DFT results

RbAuTe (P63/mmc)
functional: HSE06 with spin-orbit coupling
decrease in the HSE06 bandgap on including SOC: 0.00 eV

Bi₂La₂PdPt (P3m1, no. 156)
functional: HSE06 with spin-orbit coupling
decrease in the HSE06 bandgap on including SOC: 0.00 eV

BiNa₂Tl (Fm-3m, no. 225)
functional: HSE06 with spin-orbit coupling
decrease in the HSE06 bandgap on including SOC: 0.31 eV